1. Y2FeB6 in Pbam: r2SCAN Y 4d partial density of states at the Fermi level per eV per Y atom 0.19, Fe 3d partial density of states at the Fermi level per eV per Fe atom 0.37, B 2p partial density of states at the Fermi level per eV per B atom 0.039
2. Rh2O2F3 in C2/c: r2SCAN Rh 4d partial density of states at the Fermi level per eV per Rh atom 0.49, O 2p partial density of states at the Fermi level per eV per O atom 0.30, F 2p partial density of states at the Fermi level per eV per F atom 0.047
3. NaPaSe2 in R-3m: r2SCAN+rVV10 Pa 6d partial density of states at the Fermi level per eV per Pa atom 0.38, Pa 5f partial density of states at the Fermi level per eV per Pa atom 1.15, Se 4p partial density of states at the Fermi level per eV per Se atom 0.046
4. PdAu3F9 in Cc: r2SCAN Pd 4d partial density of states at the Fermi level per eV per Pd atom 0.16, Au 5d partial density of states at the Fermi level per eV per Au atom 0.14, F 2p partial density of states at the Fermi level per eV per F atom 0.030
5. BaPd4CuSb2 in R-3m: r2SCAN Ba 5d partial density of states at the Fermi level per eV per Ba atom 0.48, Pd 4d partial density of states at the Fermi level per eV per Pd atom 0.43, Cu 3d partial density of states at the Fermi level per eV per Cu atom 0.20, Sb 5s partial density of states at the Fermi level per eV per Sb atom 0.060, Sb 5p partial density of states at the Fermi level per eV per Sb atom 0.84
6. La4RuGa in C2/c: r2SCAN La 5d partial density of states at the Fermi level per eV per La atom 0.62, La 4f partial density of states at the Fermi level per eV per La atom 0.061, Ru 4d partial density of states at the Fermi level per eV per Ru atom 0.30, Ga 4s partial density of states at the Fermi level per eV per Ga atom 0.022, Ga 4p partial density of states at the Fermi level per eV per Ga atom 0.35
7. NiAu6Zn3 in P21/m: r2SCAN Ni 3d partial density of states at the Fermi level per eV per Ni atom 1.10, Au 5d partial density of states at the Fermi level per eV per Au atom 0.077, Zn 3d partial density of states at the Fermi level per eV per Zn atom 0.005
8. ordered Sn0.5Ge0.5Sb in R-3m: r2SCAN+rVV10 Sn 5s partial density of states at the Fermi level per eV per Sn atom 0.084, Sn 5p partial density of states at the Fermi level per eV per Sn atom 0.27, Ge 4s partial density of states at the Fermi level per eV per Ge atom 0.10, Ge 4p partial density of states at the Fermi level per eV per Ge atom 0.23, Sb 5s partial density of states at the Fermi level per eV per Sb atom 0.035, Sb 5p partial density of states at the Fermi level per eV per Sb atom 0.45
9. Sr3In2Si2 in Immm: r2SCAN Sr 4d partial density of states at the Fermi level per eV per Sr atom 0.31, In 5s partial density of states at the Fermi level per eV per In atom 0.032, In 5p partial density of states at the Fermi level per eV per In atom 0.21, Si 3p partial density of states at the Fermi level per eV per Si atom 0.16
10. Ti2CrCoRh2Al2 in P-4m2: r2SCAN Ti 3d partial density of states at the Fermi level per eV per Ti atom 0.29, Cr 3d partial density of states at the Fermi level per eV per Cr atom 0.45, Co 3d partial density of states at the Fermi level per eV per Co atom 0.12, Rh 4d partial density of states at the Fermi level per eV per Rh atom 0.081, Al 3p partial density of states at the Fermi level per eV per Al atom 0.065
11. Cu2Ag2AuZn2 in C2/m: r2SCAN Cu 3d partial density of states at the Fermi level per eV per Cu atom 0.072, Ag 4d partial density of states at the Fermi level per eV per Ag atom 0.038, Au 5d partial density of states at the Fermi level per eV per Au atom 0.052, Zn 3d partial density of states at the Fermi level per eV per Zn atom 0.005
12. K2CuCoF6 in P4/mmm: r2SCAN+U Cu 3d partial density of states at the Fermi level per eV per Cu atom 0.78, Co 3d partial density of states at the Fermi level per eV per Co atom 0.009, F 2p partial density of states at the Fermi level per eV per F atom 0.034
13. Hf2Pd5Pt in Pbam: r2SCAN Hf 5d partial density of states at the Fermi level per eV per Hf atom 0.099, Pd 4d partial density of states at the Fermi level per eV per Pd atom 0.028, Pt 5d partial density of states at the Fermi level per eV per Pt atom 0.026
14. MnCoZnGa in I-42m: r2SCAN Mn 3d partial density of states at the Fermi level per eV per Mn atom 0.29, Co 3d partial density of states at the Fermi level per eV per Co atom 0.70, Zn 3d partial density of states at the Fermi level per eV per Zn atom 0.009, Ga 4s partial density of states at the Fermi level per eV per Ga atom 0.025, Ga 4p partial density of states at the Fermi level per eV per Ga atom 0.20
15. MoNi2Ir in Pnma: r2SCAN Mo 4d partial density of states at the Fermi level per eV per Mo atom 0.73, Ni 3d partial density of states at the Fermi level per eV per Ni atom 0.62, Ir 5d partial density of states at the Fermi level per eV per Ir atom 0.54
16. Ti3Fe2In in P4/mmm: r2SCAN Ti 3d partial density of states at the Fermi level per eV per Ti atom 0.65, Fe 3d partial density of states at the Fermi level per eV per Fe atom 0.40, In 5s partial density of states at the Fermi level per eV per In atom 0.013, In 5p partial density of states at the Fermi level per eV per In atom 0.18
17. Ba2Ag3Ga4Sn in P-4m2: r2SCAN Ba 5d partial density of states at the Fermi level per eV per Ba atom 0.60, Ag 4d partial density of states at the Fermi level per eV per Ag atom 0.072, Ga 4s partial density of states at the Fermi level per eV per Ga atom 0.049, Ga 4p partial density of states at the Fermi level per eV per Ga atom 0.61, Sn 5s partial density of states at the Fermi level per eV per Sn atom 0.043, Sn 5p partial density of states at the Fermi level per eV per Sn atom 0.25
18. CaPd2Al4 in P42/mnm: r2SCAN Ca 3d partial density of states at the Fermi level per eV per Ca atom 0.47, Pd 4d partial density of states at the Fermi level per eV per Pd atom 0.16, Al 3p partial density of states at the Fermi level per eV per Al atom 0.37
19. MgCrAu6 in P4/mmm: r2SCAN Cr 3d partial density of states at the Fermi level per eV per Cr atom 0.42, Au 5d partial density of states at the Fermi level per eV per Au atom 0.094
20. Mg2AgAu in Fm-3m: r2SCAN Ag 4d partial density of states at the Fermi level per eV per Ag atom 0.024, Au 5d partial density of states at the Fermi level per eV per Au atom 0.040
21. SrAu4Ge2 in C2/m: r2SCAN Sr 4d partial density of states at the Fermi level per eV per Sr atom 0.21, Au 5d partial density of states at the Fermi level per eV per Au atom 0.050, Ge 4s partial density of states at the Fermi level per eV per Ge atom 0.043, Ge 4p partial density of states at the Fermi level per eV per Ge atom 0.26
22. Zr2Fe3Ru in P63/mmc: r2SCAN Zr 4d partial density of states at the Fermi level per eV per Zr atom 0.49, Fe 3d partial density of states at the Fermi level per eV per Fe atom 0.52, Ru 4d partial density of states at the Fermi level per eV per Ru atom 0.52
23. La3Y2Sn3 in P63/mcm: r2SCAN La 5d partial density of states at the Fermi level per eV per La atom 0.65, La 4f partial density of states at the Fermi level per eV per La atom 0.050, Y 4d partial density of states at the Fermi level per eV per Y atom 0.75, Sn 5s partial density of states at the Fermi level per eV per Sn atom 0.006, Sn 5p partial density of states at the Fermi level per eV per Sn atom 0.096
24. Co2Ni3Rh2 in C2/m: r2SCAN Co 3d partial density of states at the Fermi level per eV per Co atom 1.05, Ni 3d partial density of states at the Fermi level per eV per Ni atom 0.98, Rh 4d partial density of states at the Fermi level per eV per Rh atom 0.71